Simulation summary

r2SCAN predicts that a sheet of platinum(IV) sulfide (PtS2) (double layer, interlayer rotation 180°, S over a subsurface S site) (remark: doubtful) has an ionisation energy of 5.93 eV.